Simulation summary

crystal  symmetry  system  method  DOS near E$_F$ (about ±0.4 eV) [states/eV per atom]
distrontium cuprate  Immm  phosphorus substitutional on copper (PCu), 1 out of 5  r2SCAN  0.113
Hf$_6$C$_5$O  C2/m  -  r²SCAN+D3(BJ)-ATM  0.183